Relaxed structures from a DFT study of the etch step (*N)(*O)2Si(NH2) + HF(g) + HF(g) → (*O)2SiF(NH2) + *NH + HF(g) (HF breaking the Si-N back bond, with a second HF as the proton's relay) on amorphous Si2N2O with 1.7 NH2, 3.4 OH and 3.4 NH per nm²

They can include metastable forms, forms that only their symmetry keeps from distorting, and reference structures, such as a clean host or a free molecule. Many lattices were held, and may come from another functional. Learned potentials proposed many of the starting structures, and made any amorphous part.

A slab (2 F, 26 H, 38 N, 18 O and 35 Si atoms), relaxed in r2SCAN+rVV10 with the first 43 atoms held:
119
Lattice="10.922 0 0 0.0679 10.7905 0 0 0 27.5" pbc="T T F"
H 0.708 9.594 6
H 10.115 7.177 6.79
N 0.896 10.101 6.853
H 7.609 5.787 6.981
H 4.85 7.588 7.139
H 3.106 3.447 7.18
H 0.412 4.178 7.151
H 6.426 8.573 7.28
H 3.903 5.499 7.486
H 7.761 3.693 7.649
O 9.733 1.228 7.785
H 4.053 0.94 7.923
N 7.094 8.241 7.956
Si 10.594 10.637 7.956
N 2.712 3.195 8.079
Si 4.576 6.609 8.206
Si 7.427 6.565 8.23
Si 10.137 7.73 8.165
N 9.49 9.339 8.226
N 7.232 0.273 8.261
Si 1.631 9.395 8.302
H 3.095 9.39 8.338
N 7.762 3.069 8.437
Si 1.142 3.917 8.402
H 6.286 0.528 8.525
Si 8.35 1.501 8.583
N 0.922 7.84 8.628
Si 3.59 1.934 8.909
Si 7.85 9.495 8.861
N 6.018 6.035 9.082
N 8.939 6.819 9.06
N 0.775 10.541 9.269
N 3.588 7.161 9.469
O 0.424 2.97 9.571
N 1.164 5.246 9.554
Si 1.85 6.815 9.665
O 4.874 2.335 9.835
O 2.588 1.441 10.069
Si 8.107 3.356 10.133
N 8.503 1.684 10.305
N 9.365 4.446 10.44
Si 9.002 6.091 10.548
Si 0.161 4.258 10.594
Si 1.458 0.441 10.608
N 7.653 9.655 10.614
Si 6.16 5.461 10.725
N 6.687 3.826 10.955
Si 3.832 7.17 11.19
Si 7.766 0.537 11.253
Si 5.559 2.57 11.291
O 10.333 6.61 11.291
N 2.103 7.255 11.348
O 2.448 10.027 11.263
N 7.521 6.303 11.386
O 4.793 5.884 11.494
N 0.434 1.043 11.883
N 6.262 1.109 11.953
Si 1.792 8.779 12.062
N 0.122 9.105 12.072
O 4.405 8.349 12.163
O 4.593 3.379 12.298
N 0.416 4.02 12.325
Si 7.961 9.213 12.326
N 8.799 10.73 12.536
Si 10.412 7.638 12.557
Si 10.468 10.619 12.679
Si 0.836 2.417 12.874
Si 7.985 6.401 13.03
N 8.81 7.905 12.979
N 2.455 2.227 13.323
Si 5.922 0.2 13.444
N 6.634 9.347 13.424
Si 3.676 3.377 13.61
Si 3.972 9.005 13.644
Si 10.755 5.069 13.719
N 0.362 6.739 13.697
N 2.304 8.69 13.71
N 4.309 10.7 13.735
N 8.974 5.157 13.784
O 3.182 4.815 14.144
O 10.896 2.15 14.263
N 6.825 6.44 14.27
O 10.746 10.476 14.301
Si 3.252 1.144 14.44
O 6.637 1.057 14.655
Si 6.462 8.106 14.697
Si 1.366 7.683 14.772
N 4.39 2.424 14.853
Si 7.727 5.103 15.032
N 4.775 8.286 14.999
O 6.803 3.757 15.142
Si 0.344 0.883 15.238
N 0.618 4.578 15.166
Si 5.994 2.355 15.403
H 4.25 7.493 15.387
N 2.018 0.727 15.543
Si 2.257 5.031 15.512
H 10.775 9.112 15.476
H 0.332 3.698 15.57
N 2.365 6.715 15.762
O 0.455 8.466 15.876
O 7.358 8.492 16.004
H 4.671 9.474 16.117
H 2.292 0.249 16.397
H 7.817 7.736 16.403
H 9.565 0.656 16.636
N 8.371 5.514 16.556
H 9.373 5.659 16.607
O 10.481 0.949 16.653
H 2.25 6.962 16.741
F 4.577 10.257 16.704
O 2.797 4.356 16.856
N 6.04 2.012 17.111
H 3.003 3.43 17.093
H 6.19 1.023 17.3
H 8.021 5.115 17.413
H 4.576 2.097 17.638
H 6.66 2.563 17.69
F 3.622 2.12 17.924

A slab (2 F, 26 H, 38 N, 18 O and 35 Si atoms), relaxed in r2SCAN+rVV10 with the first 43 atoms held:
119
Lattice="10.922 0 0 0.0679 10.7905 0 0 0 27.5" pbc="T T F"
H 0.708 9.594 6
H 10.115 7.177 6.79
N 0.896 10.101 6.853
H 7.609 5.787 6.981
H 4.85 7.588 7.139
H 3.106 3.447 7.18
H 0.412 4.178 7.151
H 6.426 8.573 7.28
H 3.903 5.499 7.486
H 7.761 3.693 7.649
O 9.733 1.228 7.785
H 4.053 0.94 7.923
N 7.094 8.241 7.956
Si 10.594 10.637 7.956
N 2.712 3.195 8.079
Si 4.576 6.609 8.206
Si 7.427 6.565 8.23
Si 10.137 7.73 8.165
N 9.49 9.339 8.226
N 7.232 0.273 8.261
Si 1.631 9.395 8.302
H 3.095 9.39 8.338
N 7.762 3.069 8.437
Si 1.142 3.917 8.402
H 6.286 0.528 8.525
Si 8.35 1.501 8.583
N 0.922 7.84 8.628
Si 3.59 1.934 8.909
Si 7.85 9.495 8.861
N 6.018 6.035 9.082
N 8.939 6.819 9.06
N 0.775 10.541 9.269
N 3.588 7.161 9.469
O 0.424 2.97 9.571
N 1.164 5.246 9.554
Si 1.85 6.815 9.665
O 4.874 2.335 9.835
O 2.588 1.441 10.069
Si 8.107 3.356 10.133
N 8.503 1.684 10.305
N 9.365 4.446 10.44
Si 9.002 6.091 10.548
Si 0.161 4.258 10.594
Si 1.456 0.443 10.608
N 7.655 9.657 10.613
Si 6.163 5.464 10.729
N 6.687 3.828 10.955
Si 3.831 7.17 11.189
Si 7.767 0.538 11.256
Si 5.56 2.572 11.29
O 10.334 6.611 11.289
N 2.102 7.257 11.346
O 2.449 10.03 11.264
N 7.524 6.303 11.395
O 4.796 5.888 11.497
N 0.429 1.044 11.88
N 6.263 1.111 11.958
Si 1.789 8.781 12.059
N 0.121 9.108 12.067
O 4.402 8.351 12.161
O 4.586 3.381 12.286
N 0.416 4.023 12.323
Si 7.963 9.211 12.323
N 8.797 10.73 12.54
Si 10.418 7.639 12.554
Si 10.468 10.62 12.681
Si 0.83 2.42 12.871
Si 7.999 6.407 13.04
N 8.819 7.911 12.98
N 2.451 2.225 13.312
Si 5.923 0.192 13.442
N 6.629 9.338 13.414
Si 3.672 3.376 13.599
Si 3.962 9.004 13.638
Si 10.758 5.068 13.724
N 0.367 6.739 13.693
N 2.297 8.691 13.707
N 4.309 10.694 13.743
N 8.982 5.161 13.792
O 3.188 4.817 14.134
O 10.889 2.148 14.255
N 6.855 6.462 14.294
O 10.751 10.476 14.303
Si 3.249 1.144 14.425
O 6.633 1.033 14.67
Si 6.45 8.102 14.696
N 4.388 2.417 14.837
Si 1.366 7.679 14.772
O 6.773 3.756 15.027
Si 7.731 5.084 15.036
N 4.755 8.273 14.993
N 0.642 4.564 15.149
Si 0.35 0.889 15.233
Si 5.996 2.365 15.369
H 4.225 7.475 15.367
N 2.025 0.724 15.538
Si 2.267 5.026 15.505
H 10.773 9.099 15.505
H 0.272 3.782 15.668
N 2.377 6.712 15.756
O 0.469 8.461 15.887
O 7.298 8.468 16.045
H 4.788 9.379 16.094
H 2.289 0.291 16.417
H 9.561 0.832 16.637
N 8.368 5.237 16.593
H 6.914 9.193 16.554
O 10.513 0.966 16.661
H 9.073 5.952 16.729
H 2.251 6.953 16.735
O 2.819 4.352 16.847
F 4.967 10.114 16.753
N 6.072 2.097 17.091
H 3 3.418 17.066
H 6.268 1.13 17.333
H 7.749 5.216 17.391
H 4.597 2.116 17.605
H 6.672 2.707 17.633
F 3.638 2.069 17.868

A slab (2 F, 26 H, 38 N, 18 O and 35 Si atoms), relaxed in r2SCAN+rVV10 with the first 43 atoms held:
119
Lattice="10.922 0 0 0.0679 10.7905 0 0 0 27.5" pbc="T T F"
H 0.708 9.594 6
H 10.115 7.177 6.79
N 0.896 10.101 6.853
H 7.609 5.787 6.981
H 4.85 7.588 7.139
H 3.106 3.447 7.18
H 0.412 4.178 7.151
H 6.426 8.573 7.28
H 3.903 5.499 7.486
H 7.761 3.693 7.649
O 9.733 1.228 7.785
H 4.053 0.94 7.923
N 7.094 8.241 7.956
Si 10.594 10.637 7.956
N 2.712 3.195 8.079
Si 4.576 6.609 8.206
Si 7.427 6.565 8.23
Si 10.137 7.73 8.165
N 9.49 9.339 8.226
N 7.232 0.273 8.261
Si 1.631 9.395 8.302
H 3.095 9.39 8.338
N 7.762 3.069 8.437
Si 1.142 3.917 8.402
H 6.286 0.528 8.525
Si 8.35 1.501 8.583
N 0.922 7.84 8.628
Si 3.59 1.934 8.909
Si 7.85 9.495 8.861
N 6.018 6.035 9.082
N 8.939 6.819 9.06
N 0.775 10.541 9.269
N 3.588 7.161 9.469
O 0.424 2.97 9.571
N 1.164 5.246 9.554
Si 1.85 6.815 9.665
O 4.874 2.335 9.835
O 2.588 1.441 10.069
Si 8.107 3.356 10.133
N 8.503 1.684 10.305
N 9.365 4.446 10.44
Si 9.002 6.091 10.548
Si 0.161 4.258 10.594
Si 1.458 0.439 10.607
N 7.654 9.653 10.613
Si 6.161 5.464 10.727
N 6.687 3.827 10.954
Si 7.767 0.532 11.25
Si 3.834 7.177 11.19
Si 5.574 2.559 11.285
O 10.335 6.602 11.297
N 2.102 7.253 11.349
O 2.449 10.032 11.27
N 7.522 6.306 11.382
O 4.792 5.886 11.497
N 0.433 1.04 11.885
N 6.263 1.098 11.949
O 4.389 8.374 12.146
Si 1.802 8.778 12.066
N 0.131 9.103 12.068
O 4.611 3.346 12.31
N 0.411 4.019 12.327
Si 7.954 9.215 12.331
N 8.799 10.731 12.534
Si 10.414 7.641 12.555
Si 10.465 10.611 12.676
Si 0.826 2.415 12.87
Si 7.982 6.413 13.028
N 8.815 7.912 12.973
N 2.445 2.235 13.338
Si 5.917 0.195 13.446
N 6.629 9.352 13.428
Si 3.681 3.369 13.599
Si 10.726 5.075 13.71
N 0.355 6.742 13.71
N 2.304 8.682 13.718
Si 3.981 8.989 13.663
N 8.966 5.16 13.775
N 4.301 10.702 13.754
O 3.173 4.829 14.075
O 10.894 2.144 14.265
N 6.828 6.456 14.259
O 10.731 10.46 14.301
Si 3.236 1.135 14.432
O 6.588 1.067 14.658
Si 6.443 8.108 14.713
Si 1.367 7.683 14.776
N 4.343 2.448 14.923
O 6.717 3.795 14.979
Si 7.693 5.102 15.011
N 4.771 8.239 14.961
Si 0.32 0.868 15.233
N 0.602 4.566 15.153
Si 6.014 2.385 15.425
Si 2.232 5.031 15.414
H 4.248 7.497 15.421
N 2.005 0.682 15.529
H 0.344 3.66 15.518
H 10.763 9.08 15.547
N 2.348 6.679 15.779
O 0.501 8.475 15.912
O 7.36 8.483 16.009
H 2.277 10.774 16.238
H 3.427 3.375 16.278
H 7.807 7.717 16.402
O 2.865 4.112 16.639
N 8.298 5.448 16.554
H 9.532 0.915 16.667
O 10.494 0.96 16.66
H 9.299 5.518 16.681
H 2.206 6.916 16.757
N 6.312 2.158 17.068
H 7.821 5.137 17.391
H 6.194 1.254 17.499
H 6.312 2.914 17.739
H 3.423 4.737 17.815
F 6.231 4.707 18.616
F 3.816 5.224 18.587
H 5.304 4.951 18.656

A slab (1 F, 25 H, 38 N, 18 O and 35 Si atoms), relaxed in r2SCAN+rVV10 with the first 43 atoms held:
117
Lattice="10.922 0 0 0.0679 10.7905 0 0 0 27.5" pbc="T T F"
H 0.708 9.594 6
H 10.115 7.177 6.79
N 0.896 10.101 6.853
H 7.609 5.787 6.981
H 4.85 7.588 7.139
H 3.106 3.447 7.18
H 0.412 4.178 7.151
H 6.426 8.573 7.28
H 3.903 5.499 7.486
H 7.761 3.693 7.649
O 9.733 1.228 7.785
H 4.053 0.94 7.923
N 7.094 8.241 7.956
Si 10.594 10.637 7.956
N 2.712 3.195 8.079
Si 4.576 6.609 8.206
Si 7.427 6.565 8.23
Si 10.137 7.73 8.165
N 9.49 9.339 8.226
N 7.232 0.273 8.261
Si 1.631 9.395 8.302
H 3.095 9.39 8.338
N 7.762 3.069 8.437
Si 1.142 3.917 8.402
H 6.286 0.528 8.525
Si 8.35 1.501 8.583
N 0.922 7.84 8.628
Si 3.59 1.934 8.909
Si 7.85 9.495 8.861
N 6.018 6.035 9.082
N 8.939 6.819 9.06
N 0.775 10.541 9.269
N 3.588 7.161 9.469
O 0.424 2.97 9.571
N 1.164 5.246 9.554
Si 1.85 6.815 9.665
O 4.874 2.335 9.835
O 2.588 1.441 10.069
Si 8.107 3.356 10.133
N 8.503 1.684 10.305
N 9.365 4.446 10.44
Si 9.002 6.091 10.548
Si 0.161 4.258 10.594
Si 1.452 0.442 10.606
N 7.649 9.661 10.62
Si 6.159 5.464 10.728
N 6.688 3.829 10.953
Si 3.838 7.186 11.183
Si 7.766 0.541 11.265
Si 5.563 2.574 11.295
O 10.333 6.614 11.295
N 2.106 7.265 11.346
O 2.443 10.044 11.28
N 7.522 6.301 11.393
O 4.797 5.898 11.499
N 0.394 1.033 11.86
N 6.281 1.133 11.999
O 4.416 8.386 12.119
Si 1.806 8.785 12.075
N 0.134 9.11 12.112
O 4.585 3.401 12.272
N 0.433 4.026 12.309
Si 7.951 9.212 12.341
N 8.792 10.729 12.549
Si 10.416 7.639 12.566
Si 10.457 10.618 12.702
Si 0.828 2.407 12.818
Si 7.993 6.391 13.035
N 8.812 7.903 12.981
N 2.454 2.198 13.19
Si 5.948 0.219 13.497
Si 3.629 3.388 13.548
N 6.645 9.349 13.461
Si 4.025 8.983 13.642
Si 10.777 5.075 13.684
N 9.025 5.165 13.749
N 0.388 6.742 13.697
N 2.344 8.68 13.713
N 4.34 10.691 13.745
O 3.113 4.819 14.097
O 10.926 2.171 14.229
Si 3.24 1.132 14.337
N 6.897 6.41 14.332
O 10.709 10.51 14.34
O 6.657 1.032 14.735
Si 6.465 8.088 14.737
N 4.304 2.435 14.795
Si 1.406 7.677 14.763
N 4.791 8.193 14.934
Si 7.893 5.141 15.087
Si 0.367 0.926 15.232
N 0.577 4.571 15.162
O 7.17 3.69 15.306
H 4.248 7.463 15.392
N 2.048 0.677 15.457
H 0.269 3.68 15.523
Si 2.208 5.008 15.47
H 10.853 9.149 15.474
H 4.277 2.786 15.741
Si 6.84 2.188 15.835
N 2.359 6.67 15.785
O 0.519 8.486 15.872
O 7.351 8.494 16.05
H 2.328 10.739 16.13
H 7.836 7.743 16.433
H 9.54 5.935 16.546
N 8.558 5.685 16.568
O 10.673 1.147 16.688
H 9.687 1.371 16.703
N 8.095 1.522 16.839
O 2.772 4.174 16.755
H 2.201 6.916 16.757
H 7.97 0.51 16.865
H 2.385 3.311 16.938
F 5.703 2.375 16.957
H 8.341 5.2 17.427
H 8.034 1.846 17.8

A slab (1 F, 25 H, 38 N, 18 O and 35 Si atoms), relaxed in r2SCAN+rVV10 with the first 43 atoms held:
117
Lattice="10.922 0 0 0.0679 10.7905 0 0 0 27.5" pbc="T T F"
H 0.708 9.594 6
H 10.115 7.177 6.79
N 0.896 10.101 6.853
H 7.609 5.787 6.981
H 4.85 7.588 7.139
H 3.106 3.447 7.18
H 0.412 4.178 7.151
H 6.426 8.573 7.28
H 3.903 5.499 7.486
H 7.761 3.693 7.649
O 9.733 1.228 7.785
H 4.053 0.94 7.923
N 7.094 8.241 7.956
Si 10.594 10.637 7.956
N 2.712 3.195 8.079
Si 4.576 6.609 8.206
Si 7.427 6.565 8.23
Si 10.137 7.73 8.165
N 9.49 9.339 8.226
N 7.232 0.273 8.261
Si 1.631 9.395 8.302
H 3.095 9.39 8.338
N 7.762 3.069 8.437
Si 1.142 3.917 8.402
H 6.286 0.528 8.525
Si 8.35 1.501 8.583
N 0.922 7.84 8.628
Si 3.59 1.934 8.909
Si 7.85 9.495 8.861
N 6.018 6.035 9.082
N 8.939 6.819 9.06
N 0.775 10.541 9.269
N 3.588 7.161 9.469
O 0.424 2.97 9.571
N 1.164 5.246 9.554
Si 1.85 6.815 9.665
O 4.874 2.335 9.835
O 2.588 1.441 10.069
Si 8.107 3.356 10.133
N 8.503 1.684 10.305
N 9.365 4.446 10.44
Si 9.002 6.091 10.548
Si 0.161 4.258 10.594
Si 1.454 0.442 10.605
N 7.644 9.669 10.615
Si 6.161 5.466 10.728
N 6.687 3.831 10.954
Si 3.838 7.18 11.185
Si 7.765 0.547 11.267
Si 5.562 2.576 11.296
O 10.337 6.6 11.296
N 2.107 7.257 11.347
O 2.45 10.043 11.276
N 7.522 6.307 11.391
O 4.798 5.894 11.5
N 0.399 1.036 11.856
N 6.286 1.144 12.014
O 4.407 8.379 12.128
Si 1.807 8.782 12.064
N 0.135 9.101 12.058
O 4.575 3.384 12.276
N 0.413 4.017 12.319
Si 7.953 9.218 12.326
N 8.798 10.73 12.542
Si 10.422 7.641 12.551
Si 10.465 10.605 12.669
Si 0.813 2.401 12.841
Si 7.997 6.416 13.032
N 8.82 7.917 12.967
N 2.44 2.195 13.23
N 6.638 9.356 13.433
Si 5.948 0.221 13.503
Si 3.635 3.371 13.563
Si 4.007 8.987 13.645
Si 10.751 5.078 13.695
N 0.374 6.745 13.698
N 2.328 8.682 13.71
N 8.995 5.171 13.761
N 4.335 10.693 13.751
O 3.132 4.806 14.107
O 10.908 2.13 14.252
N 6.878 6.455 14.309
O 10.75 10.449 14.288
Si 3.228 1.121 14.364
Si 6.453 8.109 14.708
O 6.698 0.965 14.775
N 4.323 2.412 14.813
Si 1.396 7.673 14.766
N 4.782 8.211 14.943
O 6.895 3.727 15.045
Si 7.778 5.111 15.029
N 0.581 4.556 15.146
Si 0.346 0.855 15.226
H 4.25 7.462 15.384
N 2.035 0.669 15.489
H 0.26 3.675 15.518
Si 2.204 5.001 15.463
H 10.813 9.094 15.538
Si 6.793 2.257 15.743
H 4.225 2.785 15.749
N 2.362 6.663 15.774
O 0.533 8.469 15.904
O 7.392 8.471 16.002
H 7.482 9.411 16.187
H 2.321 10.746 16.177
H 9.62 1.286 16.623
N 8.429 5.288 16.593
O 10.569 0.938 16.659
N 8.237 2.132 16.718
O 2.771 4.158 16.744
H 9.066 6.069 16.713
H 2.192 6.905 16.746
H 8.668 3.051 16.834
F 5.72 2.173 16.94
H 2.334 3.33 16.968
H 7.779 5.271 17.369
H 8.003 1.812 17.654

A slab (1 F, 25 H, 38 N, 18 O and 35 Si atoms), relaxed in r2SCAN+rVV10 with the first 43 atoms held:
117
Lattice="10.922 0 0 0.0679 10.7905 0 0 0 27.5" pbc="T T F"
H 0.708 9.594 6
H 10.115 7.177 6.79
N 0.896 10.101 6.853
H 7.609 5.787 6.981
H 4.85 7.588 7.139
H 3.106 3.447 7.18
H 0.412 4.178 7.151
H 6.426 8.573 7.28
H 3.903 5.499 7.486
H 7.761 3.693 7.649
O 9.733 1.228 7.785
H 4.053 0.94 7.923
N 7.094 8.241 7.956
Si 10.594 10.637 7.956
N 2.712 3.195 8.079
Si 4.576 6.609 8.206
Si 7.427 6.565 8.23
Si 10.137 7.73 8.165
N 9.49 9.339 8.226
N 7.232 0.273 8.261
Si 1.631 9.395 8.302
H 3.095 9.39 8.338
N 7.762 3.069 8.437
Si 1.142 3.917 8.402
H 6.286 0.528 8.525
Si 8.35 1.501 8.583
N 0.922 7.84 8.628
Si 3.59 1.934 8.909
Si 7.85 9.495 8.861
N 6.018 6.035 9.082
N 8.939 6.819 9.06
N 0.775 10.541 9.269
N 3.588 7.161 9.469
O 0.424 2.97 9.571
N 1.164 5.246 9.554
Si 1.85 6.815 9.665
O 4.874 2.335 9.835
O 2.588 1.441 10.069
Si 8.107 3.356 10.133
N 8.503 1.684 10.305
N 9.365 4.446 10.44
Si 9.002 6.091 10.548
Si 0.161 4.258 10.594
Si 1.454 0.442 10.604
N 7.645 9.666 10.617
Si 6.162 5.468 10.729
N 6.687 3.832 10.954
Si 3.839 7.185 11.185
Si 7.762 0.547 11.268
Si 5.561 2.577 11.298
O 10.336 6.607 11.292
N 2.108 7.261 11.347
O 2.45 10.046 11.28
N 7.523 6.312 11.393
O 4.8 5.9 11.501
N 0.395 1.035 11.853
N 6.284 1.142 12.013
O 4.408 8.384 12.129
Si 1.811 8.784 12.068
N 0.138 9.103 12.075
O 4.571 3.393 12.27
N 0.42 4.017 12.314
Si 7.951 9.216 12.33
N 8.796 10.729 12.543
Si 10.426 7.639 12.553
Si 10.463 10.608 12.672
Si 0.818 2.4 12.831
Si 7.998 6.415 13.035
N 8.826 7.918 12.98
N 2.444 2.186 13.211
N 6.645 9.353 13.445
Si 5.958 0.226 13.517
Si 3.626 3.374 13.554
Si 10.756 5.071 13.686
N 9.001 5.165 13.748
N 0.383 6.735 13.689
N 2.333 8.68 13.713
Si 4.014 8.985 13.651
N 4.344 10.69 13.764
O 3.109 4.805 14.099
O 10.91 2.144 14.241
N 6.899 6.461 14.327
O 10.743 10.47 14.299
Si 3.232 1.122 14.359
Si 6.447 8.117 14.734
O 6.709 1.006 14.758
N 4.307 2.421 14.802
Si 1.4 7.664 14.76
N 4.777 8.195 14.948
Si 7.808 5.114 15.037
O 6.914 3.742 15.08
Si 0.349 0.885 15.229
N 0.566 4.56 15.152
H 4.245 7.438 15.374
H 10.91 9.183 15.433
N 2.034 0.681 15.484
H 0.24 3.684 15.532
Si 2.195 4.994 15.467
H 4.272 2.781 15.744
Si 6.821 2.261 15.76
N 2.35 6.656 15.78
O 0.501 8.475 15.86
H 8.185 8.722 16.007
O 7.241 8.558 16.095
H 2.323 10.779 16.193
H 9.631 1.333 16.632
N 8.521 5.291 16.577
H 9.332 5.899 16.621
O 10.583 0.979 16.663
O 2.759 4.156 16.749
N 8.245 2.124 16.752
H 2.203 6.908 16.753
F 5.717 2.191 16.927
H 8.618 3.055 16.948
H 2.377 3.29 16.929
H 7.919 5.47 17.371
H 8.005 1.71 17.649

A slab (1 F, 25 H, 38 N, 18 O and 35 Si atoms), relaxed in r2SCAN+rVV10 with the first 43 atoms held:
117
Lattice="10.922 0 0 0.0679 10.7905 0 0 0 27.5" pbc="T T F"
H 0.708 9.594 6
H 10.115 7.177 6.79
N 0.896 10.101 6.853
H 7.609 5.787 6.981
H 4.85 7.588 7.139
H 3.106 3.447 7.18
H 0.412 4.178 7.151
H 6.426 8.573 7.28
H 3.903 5.499 7.486
H 7.761 3.693 7.649
O 9.733 1.228 7.785
H 4.053 0.94 7.923
N 7.094 8.241 7.956
Si 10.594 10.637 7.956
N 2.712 3.195 8.079
Si 4.576 6.609 8.206
Si 7.427 6.565 8.23
Si 10.137 7.73 8.165
N 9.49 9.339 8.226
N 7.232 0.273 8.261
Si 1.631 9.395 8.302
H 3.095 9.39 8.338
N 7.762 3.069 8.437
Si 1.142 3.917 8.402
H 6.286 0.528 8.525
Si 8.35 1.501 8.583
N 0.922 7.84 8.628
Si 3.59 1.934 8.909
Si 7.85 9.495 8.861
N 6.018 6.035 9.082
N 8.939 6.819 9.06
N 0.775 10.541 9.269
N 3.588 7.161 9.469
O 0.424 2.97 9.571
N 1.164 5.246 9.554
Si 1.85 6.815 9.665
O 4.874 2.335 9.835
O 2.588 1.441 10.069
Si 8.107 3.356 10.133
N 8.503 1.684 10.305
N 9.365 4.446 10.44
Si 9.002 6.091 10.548
Si 0.161 4.258 10.594
Si 1.459 0.439 10.607
N 7.655 9.661 10.608
Si 6.162 5.463 10.727
N 6.686 3.829 10.953
Si 3.834 7.164 11.186
Si 7.768 0.539 11.25
Si 5.564 2.571 11.295
O 10.339 6.591 11.297
N 2.103 7.245 11.348
O 2.455 10.03 11.262
N 7.521 6.309 11.386
O 4.788 5.872 11.493
N 0.422 1.033 11.878
N 6.276 1.119 11.959
N 0.136 9.097 12.04
O 4.4 8.358 12.134
Si 1.806 8.775 12.055
O 4.616 3.344 12.342
N 0.396 4.003 12.337
Si 7.959 9.219 12.316
Si 10.425 7.64 12.546
N 8.802 10.734 12.531
Si 10.469 10.597 12.665
Si 0.834 2.395 12.873
Si 7.992 6.434 13.026
N 8.827 7.924 12.958
N 2.458 2.201 13.277
Si 5.924 0.206 13.436
N 6.628 9.356 13.398
Si 3.674 3.353 13.632
Si 3.99 8.985 13.64
Si 10.73 5.081 13.713
N 0.362 6.745 13.705
N 2.314 8.678 13.704
N 4.32 10.69 13.706
N 8.968 5.187 13.788
O 3.171 4.793 14.157
O 0.029 2.085 14.305
N 6.849 6.504 14.271
O 10.737 10.417 14.283
Si 3.238 1.097 14.389
O 6.664 0.991 14.666
Si 6.441 8.142 14.692
Si 1.384 7.675 14.769
N 4.322 2.373 14.899
O 6.718 3.823 14.922
Si 7.684 5.144 15.011
N 4.772 8.251 14.956
H 9.098 2.29 15.219
N 0.582 4.554 15.154
Si 0.38 0.77 15.252
H 4.256 7.49 15.397
N 2.06 0.582 15.494
H 0.302 3.645 15.491
Si 2.206 5.008 15.482
Si 6.859 2.316 15.563
H 10.748 9.033 15.59
H 4.209 2.735 15.839
N 2.358 6.673 15.775
O 0.532 8.462 15.921
O 7.391 8.494 15.979
N 8.515 2.217 16.054
H 2.361 10.652 16.17
H 7.4 9.417 16.254
H 8.768 3.021 16.629
N 8.25 5.3 16.605
O 10.628 0.802 16.707
H 9.683 1.122 16.681
H 2.189 6.918 16.746
O 2.762 4.176 16.776
H 8.844 6.097 16.798
F 6.079 2.258 16.952
H 2.236 3.447 17.116
H 7.578 5.19 17.354

A slab (1 F, 25 H, 38 N, 18 O and 35 Si atoms), relaxed in r2SCAN+rVV10 with the first 43 atoms held:
117
Lattice="10.922 0 0 0.0679 10.7905 0 0 0 27.5" pbc="T T F"
H 0.708 9.594 6
H 10.115 7.177 6.79
N 0.896 10.101 6.853
H 7.608 5.787 6.981
H 4.85 7.588 7.139
H 3.106 3.447 7.18
H 0.412 4.178 7.15
H 6.426 8.573 7.28
H 3.903 5.499 7.486
H 7.761 3.693 7.649
O 9.733 1.228 7.785
H 4.053 0.94 7.923
N 7.094 8.241 7.956
Si 10.594 10.637 7.956
N 2.712 3.195 8.079
Si 4.576 6.609 8.206
Si 7.427 6.565 8.23
Si 10.137 7.73 8.165
N 9.49 9.339 8.226
N 7.232 0.273 8.261
Si 1.631 9.395 8.302
H 3.095 9.39 8.338
N 7.762 3.068 8.436
Si 1.142 3.917 8.402
H 6.286 0.528 8.525
Si 8.35 1.5 8.583
N 0.922 7.84 8.628
Si 3.59 1.934 8.909
Si 7.85 9.495 8.861
N 6.018 6.035 9.082
N 8.939 6.819 9.06
N 0.775 10.541 9.269
N 3.588 7.161 9.469
O 0.424 2.97 9.571
N 1.164 5.246 9.554
Si 1.85 6.815 9.665
O 4.874 2.335 9.835
O 2.588 1.441 10.069
Si 8.107 3.356 10.133
N 8.503 1.684 10.304
N 9.365 4.446 10.44
Si 9.002 6.091 10.548
Si 0.161 4.258 10.594
Si 1.454 0.442 10.604
N 7.644 9.666 10.617
Si 6.162 5.468 10.729
N 6.687 3.833 10.954
Si 3.839 7.185 11.185
Si 7.762 0.547 11.268
Si 5.56 2.577 11.298
O 10.336 6.606 11.292
N 2.108 7.262 11.346
O 2.45 10.046 11.28
N 7.524 6.312 11.394
O 4.801 5.901 11.502
N 0.395 1.035 11.853
N 6.284 1.143 12.013
O 4.408 8.384 12.129
Si 1.811 8.784 12.068
N 0.138 9.103 12.075
O 4.57 3.396 12.268
N 0.421 4.017 12.314
Si 7.951 9.216 12.331
N 8.796 10.729 12.543
Si 10.426 7.639 12.553
Si 10.462 10.609 12.672
Si 0.818 2.399 12.83
Si 7.999 6.416 13.035
N 8.826 7.918 12.981
N 2.444 2.186 13.209
N 6.645 9.354 13.448
Si 5.959 0.228 13.518
Si 3.625 3.377 13.552
Si 10.757 5.071 13.685
N 9.003 5.165 13.749
N 0.383 6.734 13.689
N 2.333 8.681 13.713
Si 4.015 8.985 13.651
N 4.346 10.69 13.766
O 3.107 4.807 14.098
O 10.91 2.144 14.241
N 6.901 6.461 14.329
O 10.741 10.471 14.299
Si 3.233 1.124 14.358
Si 6.447 8.117 14.736
O 6.712 1.007 14.758
N 4.306 2.423 14.799
Si 1.399 7.665 14.759
N 4.777 8.196 14.948
Si 7.812 5.116 15.038
O 6.92 3.741 15.08
Si 0.351 0.884 15.228
N 0.567 4.56 15.153
H 4.244 7.44 15.375
H 10.907 9.183 15.429
N 2.036 0.68 15.482
H 0.243 3.683 15.532
Si 2.196 4.996 15.467
H 4.29 2.779 15.742
Si 6.831 2.261 15.761
N 2.349 6.658 15.78
O 0.497 8.474 15.858
H 8.191 8.66 16.035
O 7.237 8.555 16.1
H 2.326 10.778 16.189
H 9.634 1.334 16.632
N 8.527 5.294 16.577
H 9.356 5.876 16.623
O 10.586 0.98 16.663
N 8.252 2.124 16.755
O 2.76 4.162 16.752
H 2.203 6.909 16.753
F 5.723 2.191 16.925
H 2.395 3.287 16.92
H 8.623 3.056 16.955
H 7.927 5.491 17.368
H 8.013 1.705 17.651
